According to r²SCAN, CaAgP (P-62m, #189) has a 1D u_rms(Ca) at 0 K of 0.050 Å, a 1D u_rms(Ag) at 0 K of 0.045 Å and a 1D u_rms(P) at 0 K of 0.051 Å.

According to r²SCAN, Cu2GaAlO4 (P-3m1, #164) has a 1D u_rms(Cu) at 0 K of 0.046 Å, a 1D u_rms(Ga) at 0 K of 0.035 Å, a 1D u_rms(Al) at 0 K of 0.043 Å and a 1D u_rms(O) at 0 K of 0.049 Å.

According to r2SCAN+rVV10, tetradymite-type Bi2Te2Se has a 1D u_rms(Bi) at 0 K of 0.038 Å, a 1D u_rms(Te) at 0 K of 0.041 Å and a 1D u_rms(Se) at 0 K of 0.046 Å.

At the r²SCAN level, SrAg2Si2 (I4/mmm) shows a 1D u_rms(Sr) at 0 K of 0.041 Å, a 1D u_rms(Ag) at 0 K of 0.043 Å and a 1D u_rms(Si) at 0 K of 0.052 Å.

According to r²SCAN, Mo5Ge3C (P63/mcm) has a 1D u_rms(Mo) at 0 K of 0.033 Å, a 1D u_rms(Ge) at 0 K of 0.037 Å and a 1D u_rms(C) at 0 K of 0.053 Å.

At the r²SCAN level, CuGaSeS (I212121, #24) shows a 1D u_rms(Cu) at 0 K of 0.052 Å, a 1D u_rms(Ga) at 0 K of 0.043 Å, a 1D u_rms(Se) at 0 K of 0.041 Å and a 1D u_rms(S) at 0 K of 0.049 Å.

According to r²SCAN, KRh2As2 (I4/mmm) has a 1D u_rms(K) at 0 K of 0.064 Å, a 1D u_rms(Rh) at 0 K of 0.036 Å and a 1D u_rms(As) at 0 K of 0.040 Å.

At the r²SCAN level, orthorhombic Pb2Sb2O7 (Ima2, #46) shows a 1D u_rms(Pb) at 0 K of 0.036 Å, a 1D u_rms(Sb) at 0 K of 0.029 Å and a 1D u_rms(O) at 0 K of 0.059 Å.

According to r²SCAN, NaZr2(PO4)3 (R-3c) has a 1D u_rms(Na) at 0 K of 0.082 Å, a 1D u_rms(Zr) at 0 K of 0.034 Å, a 1D u_rms(P) at 0 K of 0.040 Å and a 1D u_rms(O) at 0 K of 0.063 Å.

According to r2SCAN+rVV10, Tl2PdCl6 (Fm-3m, #225) has a 1D u_rms(Tl) at 0 K of 0.048 Å, a 1D u_rms(Pd) at 0 K of 0.038 Å and a 1D u_rms(Cl) at 0 K of 0.063 Å.

At the r²SCAN level, Mg2SiSe4 (Pnma) shows a 1D u_rms(Mg) at 0 K of 0.063 Å, a 1D u_rms(Si) at 0 K of 0.048 Å and a 1D u_rms(Se) at 0 K of 0.044 Å.

At the r²SCAN level, InSe2O5F (C2221, #20) shows a 1D u_rms(In) at 0 K of 0.037 Å, a 1D u_rms(Se) at 0 K of 0.041 Å, a 1D u_rms(O) at 0 K of 0.066 Å and a 1D u_rms(F) at 0 K of 0.068 Å.